Calculated properties

At the HSE06 ΔSCF on r²SCAN geometries level, an O atom (neighbours Ga at 1.86 Å (which has 4 O), Zn at 2.03 Å (4 O), In at 2.14 Å (5 O), In at 2.38 Å (5 O); 2.5 Å from the defect) at interstitial H (charge -1; as H on metal; nearest metals In at 1.8 Å, In at 2.0 Å, In at 3.3 Å, Zn at 3.4 Å and Ga at 3.4 Å) in low-density a-InGaZnO4 (ρ = 5.53 g/cm³) (remark: not checked against measurements; a learned potential made the glass; usually not the lowest form at this charge; without the cell's charged background, about 0.2 eV higher per unit of positive charge) shows an O 1s chemical shift in binding energy, referenced to the average of all O sites in the defect-free film of -0.10 eV.